Simulation summary

PtAl2 (P4/mmm) by GGA-PBEsol → density of states within about 0.2 eV of the Fermi level 0.426 states/eV per atom, mean Fermi velocity 8.036 10⁵ m/s